Computed values

| Compound | Symmetry | System | Method | Volume [Å³/atom] |
|---|---|---|---|---|
| orthorhombic W₃GeSi₅ | Fmm2 | at 4 GPa | PET-MAD-S 1.6 (machine-learned potential) | 13.4 |
| monoclinic Y₂La₄O₉ | C2/m | -2.25% biaxial strain in the (001) plane | DFT (PBEsol) | 14.5 |